{"compound": "intermetallic PdAu3In", "space_group": "Cmcm, #63", "method": "r2SCAN meta-GGA", "density of states N(E) averaged over approximately E_F ± 0.2 eV [states/eV per atom]": 0.297}
{"compound": "intermetallic Au2Ag", "space_group": "Cmcm, #63", "method": "WC", "density of states N(E) averaged over approximately E_F ± 0.2 eV [states/eV per atom]": 0.293}
{"compound": "intermetallic RhCu4Al5(101) slab", "space_group": "P4/m, #83", "system": "10.9 Å thick film", "method": "r2SCAN meta-GGA", "density of states N(E) averaged over approximately E_F ± 0.2 eV [states/eV per atom]": 0.302}
{"compound": "Y3Cu2Zn4", "system": "(001) film, about 8 Å thick (on the ordered crystal's own axes)", "method": "DFT-LDA", "density of states N(E) averaged over approximately E_F ± 0.2 eV [states/eV per atom]": 0.955}
{"compound": "CaNi4Sb2 (calcium nickel antimonide)", "space_group": "P4_2/mnm, #136", "system": "(100)-oriented surface, 7.5 Å thick film", "method": "DFT-LDA", "density of states N(E) averaged over approximately E_F ± 0.2 eV [states/eV per atom]": 0.970}
{"compound": "TiV2C2", "system": "(11-20) film, about 7 Å thick (on the ordered crystal's own axes)", "method": "HISS", "density of states N(E) averaged over approximately E_F ± 0.2 eV [states/eV per atom]": 0.298}
{"compound": "NbRhAu", "space_group": "I4mm", "method": "r2SCAN meta-GGA", "density of states N(E) averaged over approximately E_F ± 0.2 eV [states/eV per atom]": 0.577, "average Fermi velocity [10⁵ m/s]": 3.863}
{"compound": "intermetallic CaMgYZn(110) slab", "space_group": "F-43m, #216", "system": "5.2 Å thick film", "method": "r2SCAN meta-GGA", "density of states N(E) averaged over approximately E_F ± 0.2 eV [states/eV per atom]": 0.617}
{"compound": "TaNb2Al", "space_group": "P4/mmm", "system": "(110) surface, 11.9 Å film", "method": "DFT (PBEsol)", "density of states N(E) averaged over approximately E_F ± 0.2 eV [states/eV per atom]": 0.940}
{"compound": "Ta3Mo3C4 (tantalum molybdenum carbide)", "space_group": "P4mm, #99", "system": "(110)-oriented surface, 6.6 Å thick film", "method": "HSE06 hybrid DFT", "density of states N(E) averaged over approximately E_F ± 0.2 eV [states/eV per atom]": 0.350}
{"compound": "NbRu3Ge2 (niobium ruthenium germanide)", "space_group": "P4/mmm, #123", "system": "(110)-oriented surface, 8.5 Å thick film", "method": "r2SCAN+D3(BJ)+SOC", "density of states N(E) averaged over approximately E_F ± 0.2 eV [states/eV per atom]": 0.412}
{"compound": "intermetallic Ti5TaCo4(110) slab", "space_group": "P4/mmm, #123", "system": "6.3 Å thick film", "method": "r2SCAN meta-GGA", "remark": "doubtful", "density of states N(E) averaged over approximately E_F ± 0.2 eV [states/eV per atom]": 0.672, "spin polarisation near the Fermi level [%]": -1.11, "maximum site-projected spin moment [μ_B]": 1.355}
{"compound": "Hf2TaSe4Te2", "space_group": "C2/m, #12", "system": "two-dimensional crystal, 2-layer slab", "method": "HSE06+D3(BJ)", "density of states N(E) averaged over approximately E_F ± 0.2 eV [states/eV per atom]": 0.261}
{"compound": "intermetallic Ca2Ni(010) slab", "space_group": "Pnma, #62", "system": "9.9 Å thick film", "method": "DFT (PBEsol)", "density of states N(E) averaged over approximately E_F ± 0.2 eV [states/eV per atom]": 0.844}
{"compound": "EuCdPb", "space_group": "P63mc", "system": "(11-20) surface, 7.5 Å film", "method": "DFT (PBEsol)", "density of states N(E) averaged over approximately E_F ± 0.2 eV [states/eV per atom]": 1.687, "spin polarisation near the Fermi level [%]": 76.98, "maximum site-projected spin moment [μ_B]": 6.934}
{"compound": "intermetallic Ti2Ru4PtAl3(11-20) slab", "space_group": "R3m, #160", "system": "8.5 Å thick film", "method": "vdW-DF2", "density of states N(E) averaged over approximately E_F ± 0.2 eV [states/eV per atom]": 0.629}
{"compound": "intermetallic HfTi6Sn4(10-11) slab", "space_group": "R-3m, #166", "system": "14.3 Å thick film", "method": "HISS", "density of states N(E) averaged over approximately E_F ± 0.2 eV [states/eV per atom]": 0.583}
{"compound": "intermetallic ZrAuCu(11-20) slab", "space_group": "P-6m2, #187", "system": "13.4 Å thick film", "method": "r2SCAN+SOC", "density of states N(E) averaged over approximately E_F ± 0.2 eV [states/eV per atom]": 0.807}
{"compound": "BaPdSiGe2(100) slab", "space_group": "I4mm, #107", "system": "9.0 Å thick film", "method": "DFT (PBEsol)", "density of states N(E) averaged over approximately E_F ± 0.2 eV [states/eV per atom]": 0.444}
{"compound": "ScTe", "space_group": "P4/nmm", "system": "(110) surface, 11.3 Å film", "method": "BEEF-vdW", "density of states N(E) averaged over approximately E_F ± 0.2 eV [states/eV per atom]": 0.773}
{"compound": "BaPt2Sb2 (barium platinum antimonide)", "space_group": "C2/m, #12", "system": "(110)-oriented surface, 14.3 Å thick film", "method": "vdW-DF2", "density of states N(E) averaged over approximately E_F ± 0.2 eV [states/eV per atom]": 0.491}
{"compound": "HfMoSi (hafnium molybdenum silicide)", "space_group": "P-62m, #189", "system": "(10-10)-oriented surface, 6.1 Å thick film", "method": "DFT (PBEsol)", "density of states N(E) averaged over approximately E_F ± 0.2 eV [states/eV per atom]": 0.996}
{"compound": "intermetallic Co3Pt2Al(101) slab", "space_group": "P4/mmm, #123", "system": "10.4 Å thick film", "method": "DFT (PBEsol)", "density of states N(E) averaged over approximately E_F ± 0.2 eV [states/eV per atom]": 1.214, "spin polarisation near the Fermi level [%]": -51.63, "maximum site-projected spin moment [μ_B]": 1.968}
{"compound": "LaZnSi (lanthanum zinc silicide)", "space_group": "I4_1md, #109", "method": "HISS", "density of states N(E) averaged over approximately E_F ± 0.2 eV [states/eV per atom]": 0.498}